Relaxed structures from a DFT study of interstitial Nb inside the layer in free-standing monolayer 2H-WSe2

They can include metastable forms and reference structures, such as a clean host or a free molecule. Learned potentials proposed many of the starting structures, and made any amorphous part.

A slab (NbSe72W36, charge -1), relaxed in r2SCAN+rVV10:
109
Lattice="19.7951 0 0 -9.8975 17.143 0 0 0 19" pbc="T T F"
Se -0.001 2.244 7.585
Se -7.94 16.017 7.58
Se 7.944 16.02 7.582
Se 3.281 1.892 7.844
Se 6.598 1.91 7.779
Se 9.898 1.909 7.775
Se 13.198 1.91 7.78
Se 16.514 1.893 7.844
Se -1.673 4.816 7.797
Se 1.674 4.815 7.797
Se 4.953 4.757 7.78
Se 8.25 4.762 7.776
Se 11.546 4.762 7.776
Se 14.843 4.757 7.78
Se -3.302 7.634 7.766
Se 0.001 7.639 7.765
Se 3.303 7.634 7.766
Se 6.603 7.617 7.775
Se 9.898 7.618 7.776
Se 13.193 7.617 7.775
Se -4.934 10.463 7.765
Se -1.644 10.476 7.762
Se 1.646 10.477 7.762
Se 4.936 10.464 7.766
Se 8.254 10.476 7.779
Se 11.542 10.476 7.779
Se -6.558 13.282 7.794
Se -3.278 13.321 7.763
Se 0.001 13.327 7.762
Se 3.28 13.321 7.764
Se 6.561 13.284 7.795
Se 9.898 13.36 7.846
Se -4.883 16.182 7.795
Se -1.631 16.184 7.765
Se 1.634 16.184 7.765
Se 4.886 16.183 7.797
W 9.901 17.133 8.405
W 6.646 0 9.442
W 13.15 0 9.443
W 8.25 2.859 9.441
W 11.546 2.859 9.441
W 6.601 5.714 9.441
W 9.898 5.714 9.44
W 13.194 5.715 9.441
W -3.322 5.752 9.443
W 0.001 5.765 9.449
W 3.323 5.751 9.443
W -4.946 8.571 9.435
W -1.648 8.584 9.434
W 1.649 8.584 9.434
W 4.947 8.571 9.436
W 8.249 8.57 9.441
W 11.547 8.57 9.441
W -6.575 11.388 9.441
W -3.284 11.421 9.433
W 0.001 11.427 9.43
W 3.286 11.421 9.434
W 6.577 11.389 9.442
W -4.9 14.257 9.447
W -1.636 14.276 9.433
W 1.638 14.276 9.434
W 4.903 14.258 9.448
W 0.001 17.14 9.435
W -1.619 2.926 9.477
W 1.618 2.925 9.476
W 4.958 2.86 9.455
W 14.837 2.861 9.455
W 9.898 11.421 9.454
W -8.163 14.279 9.474
W 8.166 14.281 9.475
W -6.547 17.078 9.475
W 6.549 17.081 9.476
Nb -9.894 17.134 10.684
Se 3.293 1.898 11.094
Se 6.609 1.906 11.113
Se 9.898 1.904 11.103
Se 13.186 1.907 11.114
Se 16.502 1.9 11.095
Se -1.682 4.848 11.11
Se 1.683 4.847 11.11
Se 4.957 4.768 11.113
Se 8.251 4.763 11.105
Se 11.545 4.763 11.105
Se 14.839 4.769 11.113
Se -3.302 7.644 11.107
Se 3.303 7.643 11.108
Se 6.6 7.619 11.103
Se 9.898 7.617 11.105
Se 13.197 7.619 11.103
Se 0.001 7.654 11.111
Se -4.926 10.46 11.106
Se -1.642 10.479 11.101
Se 1.643 10.479 11.102
Se 4.928 10.46 11.107
Se 8.247 10.468 11.112
Se 11.55 10.468 11.112
Se -6.535 13.259 11.109
Se -3.265 13.313 11.11
Se 0.001 13.324 11.101
Se 3.267 13.314 11.111
Se 6.538 13.26 11.11
Se 9.899 13.347 11.091
Se -4.851 16.173 11.109
Se -1.624 16.179 11.107
Se 1.625 16.179 11.108
Se 4.853 16.174 11.11
Se -0.001 2.338 11.418
Se -7.86 15.97 11.42
Se 7.864 15.973 11.42

A slab (NbSe72W36, charge -1, net moment 2 μB), relaxed in r2SCAN+rVV10:
109
Lattice="19.7951 0 0 -9.8975 17.143 0 0 0 19" pbc="T T F"
Se -4.663 15.997 7.607
Se 1.643 5.029 7.784
Se -4.942 10.438 7.842
Se -1.626 10.467 7.839
Se -3.21 13.238 7.812
Se -6.575 13.28 7.838
Se 0.039 13.32 7.841
Se 8.031 16.078 7.761
Se -1.555 16.169 7.846
Se 3.32 1.935 7.95
Se 6.581 1.897 7.887
Se 9.898 1.909 7.872
Se 13.191 1.907 7.887
Se 16.498 1.892 7.922
Se -1.647 4.782 7.908
Se 4.926 4.811 7.905
Se 8.229 4.753 7.888
Se 11.538 4.756 7.878
Se 14.845 4.751 7.892
Se -3.306 7.612 7.864
Se 6.602 7.633 7.873
Se 9.891 7.603 7.871
Se 13.187 7.598 7.865
Se -0.015 7.699 7.87
Se 3.32 7.708 7.877
Se 1.661 10.503 7.854
Se 4.945 10.491 7.86
Se 8.243 10.466 7.868
Se 11.537 10.454 7.861
Se 3.296 13.332 7.865
Se 6.55 13.289 7.874
Se 9.872 13.322 7.881
Se -8.252 16.158 7.904
Se 1.662 16.183 7.857
Se 4.884 16.18 7.886
Se 0.051 1.98 7.992
W -6.121 16.714 9.404
W 8.243 2.833 9.541
W 11.538 2.858 9.546
W 6.592 5.747 9.549
W 9.889 5.706 9.542
W 13.186 5.708 9.542
W -1.67 8.607 9.529
W 1.652 8.638 9.541
W 4.969 8.622 9.543
W 8.253 8.571 9.537
W 11.543 8.556 9.53
W 14.841 8.556 9.524
W -3.27 11.38 9.506
W 0.011 11.434 9.521
W 3.298 11.439 9.536
W 6.58 11.403 9.54
W 9.889 11.413 9.531
W 13.215 11.391 9.509
W -4.833 14.191 9.47
W -1.604 14.247 9.502
W 11.572 14.212 9.524
W 1.653 14.281 9.531
W 4.917 14.268 9.549
W -3.25 17.045 9.487
W 0.045 17.137 9.53
W 1.752 0.946 9.638
W 14.833 2.848 9.561
W 4.975 2.916 9.577
W 18.107 2.901 9.593
W 1.67 3.424 9.622
W -3.304 5.735 9.551
W -0.003 5.836 9.559
W 3.266 5.848 9.57
W 8.164 14.235 9.554
Nb 9.476 16.893 9.598
W 3.259 17.136 9.551
W 6.511 17.092 9.574
Se 6.586 1.846 11.186
Se 9.892 1.895 11.207
Se 13.175 1.905 11.219
Se 16.468 1.893 11.232
Se 0.004 1.976 11.249
Se 8.235 4.749 11.201
Se -1.662 4.817 11.232
Se 4.945 4.835 11.222
Se 11.536 4.761 11.209
Se 14.836 4.767 11.211
Se -3.312 7.638 11.205
Se 6.61 7.643 11.213
Se 9.898 7.612 11.202
Se 13.19 7.615 11.198
Se -0.029 7.73 11.213
Se 3.319 7.736 11.224
Se -4.939 10.456 11.181
Se -1.64 10.488 11.197
Se 1.647 10.517 11.209
Se 4.942 10.497 11.219
Se 8.252 10.468 11.204
Se 11.555 10.464 11.184
Se -6.539 13.289 11.163
Se -3.236 13.262 11.171
Se 0.013 13.324 11.193
Se 3.279 13.327 11.212
Se 6.546 13.274 11.22
Se 9.896 13.314 11.19
Se -8.19 16.125 11.211
Se -1.594 16.157 11.169
Se 1.64 16.172 11.218
Se 4.862 16.166 11.23
Se 3.234 2.158 11.291
Se -4.751 16.033 11.273
Se 1.617 5.097 11.38
Se 8.006 16.044 11.393

A slab (NbSe72W36, charge -1), relaxed in r2SCAN+rVV10:
109
Lattice="19.7951 0 0 -9.8975 17.143 0 0 0 19" pbc="T T F"
Se -0.253 2.561 7.469
Se -7.805 15.657 7.486
Se 3.181 1.826 7.704
Se 6.586 1.876 7.83
Se 4.919 4.765 7.828
Se 1.62 4.955 7.804
Se -4.782 16.062 7.796
Se 9.905 1.9 7.903
Se 13.192 1.925 7.947
Se 8.244 4.759 7.89
Se 6.599 7.627 7.903
Se -0.029 7.705 7.938
Se 3.297 7.685 7.891
Se 1.663 10.511 7.936
Se 4.966 10.505 7.917
Se 8.265 10.463 7.947
Se -3.236 13.262 7.939
Se 0.039 13.325 7.935
Se 3.342 13.357 7.934
Se -1.588 16.153 7.891
Se 1.685 16.19 7.918
W 0.916 0.535 8
Se 16.454 1.934 7.971
Se 11.544 4.771 7.955
Se 14.816 4.793 7.993
Se -1.77 4.948 7.962
Se 9.904 7.612 7.954
Se 13.195 7.619 8.008
Se -3.327 7.669 8.005
Se -4.92 10.429 8.005
Se 11.561 10.436 7.994
Se -1.637 10.483 7.977
Se -6.499 13.14 7.962
Se 9.904 13.286 7.97
Se 6.663 13.372 7.971
Se 5.015 16.227 7.971
Se 8.468 16.318 8.043
W 1.478 3.015 9.35
W -6.524 16.914 9.345
W 4.876 2.816 9.441
W 8.211 2.837 9.531
W 3.291 5.747 9.513
W 6.563 5.69 9.531
W -3.272 17.114 9.511
W 13.195 0.015 9.599
W 11.521 2.856 9.601
W 14.814 2.879 9.64
W -1.719 2.995 9.571
W 9.868 5.698 9.598
W -0.009 5.797 9.574
W 8.235 8.549 9.6
W 1.657 8.606 9.592
W 4.952 8.585 9.567
W 0.026 11.442 9.622
W 3.323 11.447 9.595
W 6.611 11.419 9.598
W 9.901 11.392 9.639
W -8.166 14.158 9.574
W -4.879 14.238 9.573
W -1.613 14.272 9.592
W 1.679 14.295 9.595
W 4.979 14.303 9.612
W 0.015 17.138 9.568
W 16.538 0.043 9.666
W 13.167 5.713 9.658
W 16.439 5.789 9.675
W 11.531 8.547 9.658
W -1.648 8.605 9.655
W 14.842 8.57 9.691
W 13.233 11.345 9.676
W -3.269 11.411 9.656
W 8.307 14.3 9.665
Nb 9.833 17.124 10.078
Se 3.141 1.813 10.944
Se 6.501 1.895 11.143
Se 4.894 4.681 11.145
Se 9.841 1.899 11.23
Se 8.183 4.724 11.213
Se 1.664 4.782 11.176
Se 3.312 7.61 11.221
Se 6.566 7.572 11.229
Se -4.922 16.192 11.179
Se -1.648 16.204 11.222
Se 13.159 1.903 11.279
Se 16.496 1.962 11.285
Se -0.029 2.164 11.294
Se 11.492 4.741 11.286
Se 14.808 4.766 11.329
Se -1.661 4.852 11.277
Se 0.032 7.649 11.282
Se 9.852 7.582 11.286
Se 13.168 7.603 11.338
Se 8.229 10.446 11.279
Se 11.532 10.443 11.329
Se -1.605 10.5 11.319
Se 1.686 10.493 11.272
Se 4.959 10.469 11.254
Se -6.527 13.283 11.278
Se -3.256 13.345 11.282
Se 3.326 13.348 11.266
Se 6.614 13.31 11.269
Se 9.948 13.306 11.286
Se 0.034 13.354 11.272
Se -8.046 16.049 11.282
Se 1.65 16.201 11.255
Se 4.937 16.215 11.27
Se -3.291 7.658 11.355
Se -4.911 10.465 11.356
Se 8.043 16.068 11.531

A slab (NbSe72W36, charge -1), relaxed in r2SCAN+rVV10:
109
Lattice="19.7951 0 0 -9.8975 17.143 0 0 0 19" pbc="T T F"
Se 1.647 5.026 7.681
Se 7.987 16.042 7.662
Se -4.715 16.059 7.685
Se 6.622 1.885 7.839
Se 9.909 1.908 7.831
Se 13.185 1.906 7.833
Se 16.474 1.883 7.846
Se -1.652 4.804 7.834
Se 4.947 4.795 7.833
Se 8.244 4.761 7.84
Se 11.546 4.767 7.833
Se 14.846 4.763 7.841
Se -3.309 7.631 7.829
Se 6.607 7.63 7.831
Se 9.901 7.617 7.832
Se 13.191 7.617 7.832
Se -0.019 7.697 7.835
Se 3.318 7.695 7.836
Se -4.943 10.462 7.829
Se -1.639 10.482 7.817
Se 1.647 10.501 7.819
Se 4.932 10.48 7.816
Se 8.244 10.468 7.833
Se 11.547 10.477 7.841
Se -6.563 13.31 7.832
Se -3.242 13.278 7.835
Se 0.02 13.318 7.818
Se 3.272 13.318 7.823
Se 6.526 13.267 7.826
Se 9.868 13.329 7.848
Se -1.57 16.166 7.831
Se 1.645 16.175 7.818
Se 4.855 16.162 7.826
Se 3.33 1.924 7.862
Se -0.008 1.977 7.864
Se -8.186 16.15 7.863
W 1.648 0.95 9.5
W 8.264 2.846 9.498
W 14.832 2.848 9.5
W 5.003 2.894 9.499
W 11.548 2.864 9.499
W 18.09 2.911 9.5
W 1.658 3.409 9.501
W -3.3 5.742 9.5
W 6.597 5.737 9.499
W 9.898 5.716 9.499
W 13.193 5.717 9.499
W 0.024 5.804 9.5
W 3.266 5.801 9.499
W -1.672 8.611 9.499
W 1.65 8.63 9.498
W 4.97 8.612 9.499
W 8.255 8.569 9.499
W 11.547 8.568 9.499
W 14.84 8.568 9.499
W -6.575 11.415 9.5
W -3.275 11.389 9.499
W 0.005 11.431 9.498
W 3.288 11.428 9.498
W 6.565 11.389 9.499
W 9.882 11.423 9.5
W 8.13 14.238 9.5
W 11.571 14.213 9.5
W -4.861 14.261 9.499
W -1.598 14.257 9.498
W 1.643 14.276 9.498
W 4.897 14.256 9.499
W -6.113 16.879 9.5
Nb 9.414 16.861 9.5
W -3.23 17.065 9.499
W 0.042 17.141 9.498
W 3.249 17.135 9.499
W 6.496 17.069 9.5
Se 3.33 1.926 11.138
Se -0.006 1.978 11.137
Se -8.184 16.15 11.137
Se 6.623 1.885 11.159
Se 9.909 1.908 11.166
Se 13.185 1.906 11.166
Se 16.474 1.883 11.154
Se -1.651 4.804 11.166
Se 4.947 4.795 11.164
Se 8.244 4.76 11.158
Se 11.546 4.767 11.165
Se 14.846 4.763 11.158
Se -3.309 7.632 11.169
Se 6.607 7.63 11.167
Se 9.901 7.617 11.166
Se 13.192 7.617 11.167
Se -0.019 7.698 11.163
Se 3.318 7.696 11.162
Se -4.942 10.462 11.169
Se -1.638 10.482 11.18
Se 1.646 10.501 11.178
Se 4.931 10.48 11.181
Se 8.243 10.467 11.166
Se 11.547 10.477 11.158
Se -6.562 13.31 11.167
Se -3.241 13.278 11.162
Se 0.02 13.317 11.178
Se 3.272 13.318 11.174
Se 6.526 13.267 11.173
Se 9.868 13.329 11.152
Se -1.57 16.165 11.166
Se 1.644 16.175 11.179
Se 4.854 16.161 11.173
Se 1.648 5.028 11.319
Se 7.987 16.042 11.338
Se -4.714 16.059 11.314

A slab (NbSe72W36, charge -1), relaxed in HSE06:
109
Lattice="19.7233 0 0 -9.8616 17.0809 0 0 0 19" pbc="T T F"
Se 3.313 2.181 7.746
Se -3.096 13.168 7.731
Se 6.374 13.167 7.732
Se 6.571 1.9 7.847
Se 9.864 1.889 7.843
Se 13.158 1.886 7.844
Se 16.454 1.888 7.847
Se -0.007 2.136 7.754
Se 8.227 4.74 7.836
Se 11.509 4.729 7.836
Se 14.79 4.734 7.837
Se -1.67 4.815 7.833
Se 4.963 4.835 7.831
Se 1.64 4.875 7.825
Se -3.291 7.594 7.828
Se 0.001 7.618 7.824
Se 3.278 7.62 7.825
Se 6.572 7.598 7.825
Se 9.855 7.567 7.84
Se 13.155 7.57 7.842
Se -4.89 10.409 7.837
Se -1.596 10.388 7.824
Se 1.638 10.43 7.824
Se 4.873 10.389 7.824
Se 8.163 10.395 7.842
Se 11.494 10.386 7.831
Se 9.711 13.154 7.797
Se 0.038 13.266 7.834
Se 3.241 13.264 7.833
Se -1.653 16.122 7.846
Se 1.646 16.129 7.835
Se 4.946 16.117 7.847
Se -8.18 16.463 7.811
Se -6.496 13.199 7.866
Se 8.297 16.049 7.927
Se -5.005 16.075 7.911
W 0.005 0.411 9.5
W 3.304 0.479 9.5
W 8.217 2.845 9.5
W 11.511 2.837 9.5
W 14.806 2.839 9.5
W -1.648 2.937 9.5
W 1.651 3.02 9.5
W 4.955 2.959 9.5
W 6.598 5.728 9.5
W 9.866 5.673 9.5
W 13.15 5.673 9.5
W 16.417 5.719 9.5
W -0.014 5.757 9.5
W 3.296 5.76 9.5
W -4.91 8.524 9.5
W -1.634 8.521 9.5
W 4.914 8.522 9.5
W 8.192 8.514 9.5
W 11.502 8.509 9.5
W 1.639 8.553 9.5
W -3.188 11.347 9.5
W 6.465 11.343 9.5
W 9.839 11.27 9.5
W 13.147 11.266 9.5
W 0.018 11.361 9.5
W 3.258 11.361 9.5
W -4.596 13.93 9.5
W 7.882 13.925 9.501
W -1.596 14.196 9.5
W 1.64 14.23 9.5
W 4.873 14.188 9.5
Nb 10.229 14.933 9.501
W -6.85 15.042 9.5
W -3.292 17.074 9.5
W 0.001 17.068 9.5
W 3.291 17.065 9.5
W 6.592 17.064 9.501
Se -6.496 13.199 11.134
Se 8.297 16.049 11.074
Se -5.005 16.075 11.088
Se 6.571 1.9 11.153
Se 9.864 1.889 11.157
Se 13.158 1.886 11.157
Se 16.454 1.888 11.154
Se -0.007 2.137 11.246
Se 8.227 4.74 11.164
Se 11.509 4.729 11.164
Se 14.79 4.734 11.163
Se -1.67 4.815 11.168
Se 4.963 4.835 11.169
Se 1.64 4.875 11.175
Se -3.291 7.594 11.173
Se 0.001 7.618 11.176
Se 3.278 7.62 11.175
Se 6.572 7.598 11.175
Se 9.855 7.567 11.16
Se 13.155 7.57 11.158
Se -4.89 10.409 11.162
Se -1.596 10.388 11.175
Se 1.638 10.43 11.177
Se 4.873 10.389 11.176
Se 8.163 10.395 11.158
Se 11.495 10.386 11.169
Se 9.711 13.154 11.205
Se 0.037 13.266 11.166
Se 3.241 13.264 11.167
Se -1.653 16.122 11.154
Se 1.646 16.129 11.166
Se 4.946 16.117 11.154
Se -8.179 16.464 11.189
Se 3.314 2.181 11.254
Se -3.096 13.168 11.269
Se 6.373 13.166 11.269

A slab (NbSe72W36, charge -2, net moment 1 μB), relaxed in r2SCAN+rVV10:
109
Lattice="19.7951 0 0 -9.8975 17.143 0 0 0 19" pbc="T T F"
Se -0.223 2.548 7.44
Se -7.802 15.677 7.444
Se 3.175 1.833 7.704
Se 1.619 4.973 7.749
Se -4.779 16.057 7.747
Se 6.587 1.875 7.796
Se 4.919 4.766 7.795
Se 9.907 1.899 7.873
Se 13.199 1.92 7.921
Se 8.244 4.758 7.86
Se 11.548 4.769 7.925
Se -1.758 4.938 7.931
Se 6.599 7.629 7.872
Se 9.905 7.614 7.924
Se -0.03 7.708 7.906
Se 3.297 7.688 7.859
Se -1.637 10.483 7.944
Se 1.661 10.513 7.904
Se 4.963 10.506 7.887
Se 8.264 10.469 7.919
Se -6.501 13.153 7.932
Se -3.236 13.262 7.907
Se 0.038 13.324 7.905
Se 3.339 13.356 7.907
Se -1.589 16.152 7.86
Se 1.684 16.187 7.889
Se 16.471 1.918 7.957
Se 14.825 4.784 7.966
Se 13.197 7.618 7.977
Se -3.324 7.666 7.973
Se -4.921 10.431 7.972
Se 11.557 10.446 7.965
Se 9.898 13.305 7.956
Se 6.658 13.371 7.955
Se 5.012 16.223 7.956
Se 8.438 16.299 8.012
W 0.911 0.526 8.052
W 1.503 3.066 9.326
W -6.488 16.911 9.325
W 4.878 2.816 9.407
W 8.212 2.835 9.499
W -1.694 2.991 9.543
W 3.278 5.749 9.476
W 6.562 5.693 9.498
W 0.001 5.799 9.54
W 4.951 8.587 9.536
W -8.155 14.18 9.545
W -4.874 14.244 9.54
W -3.279 17.105 9.476
W 0.015 17.136 9.538
W 13.187 0.011 9.574
W 11.525 2.854 9.571
W 14.82 2.871 9.614
W 9.87 5.697 9.566
W 13.172 5.711 9.626
W 16.448 5.786 9.643
W 11.533 8.55 9.625
W -1.648 8.606 9.623
W 1.656 8.609 9.559
W 8.236 8.553 9.569
W -3.268 11.411 9.623
W 0.024 11.442 9.59
W 3.319 11.446 9.567
W 6.604 11.413 9.572
W 9.897 11.398 9.613
W 13.235 11.351 9.643
W -1.613 14.271 9.56
W 1.675 14.292 9.568
W 4.968 14.296 9.594
W 16.539 0.021 9.659
W 14.844 8.57 9.658
W 8.289 14.31 9.658
Nb 9.773 17.072 10.067
Se 3.145 1.816 10.916
Se 6.502 1.893 11.11
Se 4.892 4.684 11.111
Se 9.841 1.898 11.197
Se 8.182 4.723 11.179
Se -1.65 4.846 11.244
Se 1.663 4.795 11.163
Se 3.311 7.609 11.186
Se 6.565 7.573 11.196
Se 0.032 7.65 11.249
Se 1.682 10.491 11.241
Se 4.953 10.465 11.226
Se -6.525 13.291 11.244
Se -3.256 13.344 11.249
Se 3.316 13.342 11.243
Se 6.602 13.299 11.25
Se 0.03 13.352 11.242
Se -4.914 16.185 11.164
Se -1.652 16.204 11.187
Se 1.643 16.198 11.228
Se 13.162 1.901 11.253
Se 16.51 1.96 11.258
Se -0.01 2.144 11.257
Se 11.495 4.741 11.253
Se 14.816 4.763 11.297
Se 9.854 7.583 11.252
Se 13.171 7.603 11.304
Se -3.289 7.656 11.322
Se 8.228 10.446 11.251
Se 11.534 10.448 11.295
Se -4.911 10.466 11.322
Se -1.607 10.5 11.287
Se 9.953 13.316 11.259
Se -8.046 16.064 11.257
Se 4.923 16.209 11.251
Se 8.001 16.045 11.56

A slab (NbSe72W36, charge -2, net moment 1 μB), relaxed in r2SCAN+rVV10:
109
Lattice="19.7951 0 0 -9.8975 17.143 0 0 0 19" pbc="T T F"
Se 1.673 5.014 7.648
Se 7.984 16.043 7.668
Se -4.715 16.081 7.661
Se 6.628 1.882 7.846
Se 9.91 1.91 7.834
Se 13.191 1.906 7.835
Se -1.652 4.81 7.834
Se 4.949 4.812 7.833
Se 8.25 4.766 7.834
Se 11.55 4.769 7.839
Se 14.849 4.761 7.838
Se -3.311 7.631 7.831
Se 6.61 7.633 7.834
Se 9.903 7.622 7.837
Se 13.192 7.619 7.833
Se 3.316 7.698 7.836
Se -4.945 10.464 7.83
Se -1.631 10.489 7.793
Se 1.642 10.495 7.824
Se 4.93 10.482 7.819
Se 8.245 10.475 7.834
Se 11.547 10.483 7.839
Se -6.559 13.313 7.834
Se 0.014 13.318 7.824
Se 3.268 13.317 7.824
Se 6.518 13.266 7.824
Se -1.569 16.163 7.828
Se 1.643 16.176 7.822
Se 4.847 16.157 7.822
Se 3.348 1.933 7.867
Se 16.486 1.879 7.859
Se -0.004 1.961 7.857
Se -0.032 7.679 7.857
Se -3.257 13.275 7.852
Se 9.868 13.342 7.858
Se -8.199 16.167 7.856
W 1.657 0.961 9.5
W -1.686 2.919 9.5
W 5.022 2.921 9.5
W 8.27 2.861 9.499
W 11.551 2.861 9.5
W 14.835 2.852 9.501
W 1.668 3.433 9.5
W -3.311 5.744 9.5
W 6.611 5.737 9.499
W 9.895 5.717 9.5
W 13.203 5.718 9.5
W 0.055 5.754 9.5
W 3.259 5.805 9.5
W -1.693 8.645 9.5
W 1.65 8.623 9.5
W 4.968 8.614 9.5
W 8.254 8.579 9.5
W 11.551 8.577 9.5
W 14.838 8.57 9.5
W -6.578 11.411 9.5
W -3.259 11.361 9.5
W -0.005 11.426 9.499
W 3.285 11.428 9.5
W 6.564 11.393 9.5
W 9.886 11.426 9.5
W -8.216 14.231 9.5
W 8.113 14.245 9.5
W -4.878 14.303 9.5
W -1.602 14.263 9.499
W 1.642 14.276 9.5
W 4.89 14.256 9.5
W -6.101 16.871 9.5
Nb 9.417 16.869 9.5
W 6.488 17.049 9.501
W -3.228 17.051 9.499
W 0.037 17.139 9.5
W 3.252 17.134 9.5
Se 3.349 1.934 11.133
Se 16.486 1.879 11.142
Se -0.003 1.961 11.144
Se -0.032 7.679 11.143
Se -3.257 13.275 11.147
Se 9.868 13.342 11.143
Se -8.198 16.167 11.144
Se 6.628 1.882 11.153
Se 9.909 1.91 11.165
Se 13.19 1.906 11.166
Se -1.651 4.81 11.167
Se 4.949 4.812 11.166
Se 8.25 4.765 11.165
Se 11.549 4.769 11.161
Se 14.849 4.761 11.163
Se -3.311 7.632 11.169
Se 6.61 7.633 11.165
Se 9.903 7.622 11.162
Se 13.192 7.619 11.167
Se 3.316 7.698 11.163
Se -4.945 10.464 11.169
Se -1.631 10.489 11.206
Se 1.641 10.495 11.175
Se 4.93 10.482 11.181
Se 8.245 10.475 11.166
Se 11.547 10.483 11.161
Se -6.559 13.313 11.165
Se 0.014 13.318 11.175
Se 3.267 13.317 11.176
Se 6.518 13.266 11.177
Se -1.569 16.163 11.171
Se 1.643 16.176 11.178
Se 4.847 16.157 11.179
Se 7.984 16.043 11.333
Se -4.715 16.081 11.338
Se 1.673 5.015 11.352

A slab (NbSe72W36, charge -2, net moment 1 μB), relaxed in HSE06:
109
Lattice="19.7233 0 0 -9.8616 17.0809 0 0 0 19" pbc="T T F"
Se 3.296 2.202 7.74
Se -3.084 13.144 7.725
Se 6.385 13.173 7.73
Se 9.843 1.877 7.846
Se 13.148 1.883 7.846
Se 16.448 1.89 7.848
Se -0.015 2.146 7.75
Se 8.218 4.736 7.838
Se 11.499 4.723 7.839
Se 14.784 4.731 7.837
Se -1.673 4.819 7.833
Se 1.639 4.887 7.829
Se 4.957 4.856 7.823
Se -3.29 7.591 7.828
Se 0.004 7.62 7.823
Se 3.281 7.631 7.823
Se 6.575 7.606 7.826
Se 9.853 7.567 7.84
Se 13.151 7.565 7.843
Se -4.882 10.398 7.834
Se -1.586 10.382 7.828
Se 1.649 10.429 7.822
Se 4.883 10.395 7.824
Se 8.17 10.402 7.841
Se 11.502 10.388 7.834
Se 9.725 13.161 7.798
Se 0.053 13.254 7.83
Se 3.252 13.264 7.834
Se -1.656 16.094 7.847
Se 1.644 16.125 7.836
Se 4.947 16.117 7.847
Se -8.174 16.478 7.819
Se 6.537 1.9 7.86
Se -6.477 13.193 7.881
Se -5.018 16.058 7.916
Se 8.301 16.056 7.927
W 0.003 0.427 9.5
W 3.306 0.508 9.5
W 8.202 2.845 9.5
W 11.495 2.828 9.5
W 14.798 2.838 9.5
W -1.655 2.942 9.5
W 1.636 3.028 9.5
W 4.903 3 9.5
W 6.594 5.736 9.5
W 9.858 5.673 9.5
W 13.144 5.668 9.5
W 16.413 5.717 9.5
W -0.017 5.764 9.5
W 3.302 5.778 9.5
W -4.91 8.517 9.5
W -1.631 8.515 9.5
W 4.918 8.53 9.5
W 8.196 8.521 9.5
W 11.499 8.507 9.5
W 1.643 8.557 9.5
W -3.185 11.334 9.5
W 9.843 11.275 9.5
W 13.165 11.254 9.5
W 0.036 11.358 9.5
W 3.267 11.361 9.5
W 6.475 11.351 9.5
W -4.566 13.926 9.5
W 7.892 13.931 9.5
W -1.589 14.143 9.5
W 1.65 14.225 9.5
W 4.884 14.188 9.5
Nb 10.241 14.948 9.5
W -6.84 15.052 9.5
W -3.29 17.056 9.5
W -0.003 17.054 9.5
W 3.29 17.061 9.5
W 6.592 17.065 9.5
Se 6.537 1.9 11.14
Se -6.477 13.193 11.119
Se -5.018 16.058 11.084
Se 8.302 16.056 11.072
Se 9.843 1.877 11.154
Se 13.148 1.883 11.154
Se 16.448 1.89 11.152
Se -0.015 2.145 11.249
Se 8.218 4.736 11.162
Se 11.499 4.723 11.161
Se 14.784 4.731 11.162
Se -1.673 4.819 11.167
Se 1.639 4.887 11.171
Se 4.957 4.856 11.177
Se -3.29 7.591 11.172
Se 0.004 7.62 11.177
Se 3.281 7.631 11.177
Se 6.575 7.606 11.173
Se 9.853 7.567 11.16
Se 13.151 7.565 11.157
Se -4.882 10.398 11.166
Se -1.586 10.382 11.172
Se 1.649 10.429 11.178
Se 4.883 10.395 11.176
Se 8.17 10.402 11.159
Se 11.502 10.388 11.165
Se 9.726 13.162 11.201
Se 0.053 13.254 11.17
Se 3.252 13.264 11.166
Se -1.656 16.094 11.153
Se 1.644 16.125 11.164
Se 4.947 16.117 11.153
Se -8.174 16.478 11.181
Se 3.296 2.202 11.259
Se -3.084 13.144 11.275
Se 6.385 13.173 11.27
